First-principles data

amorphous SiO2 surface with an OH density of 4.1 nm⁻², reaction [C8H17O3P]H* + HfCl4 → [C8H17O3P]HfCl3* + HCl at a full inhibitor layer of octylphosphonic acid (bound by OctPO3H2 + OH* → PC8H18O3* + H2O; 4.1 per nm²), surface cell area 1.45 nm² / ωB97M-V//r2SCAN+rVV10 (remark: not checked against measurements; a higher saddle may lie on the way; from a constrained structure, not a true saddle; one patch of a glass that a learned potential made; the slab has a lower form; the top may be a constrained point on the way into the layer) / transition-state energy (relative to the separated reactants) -0.17 eV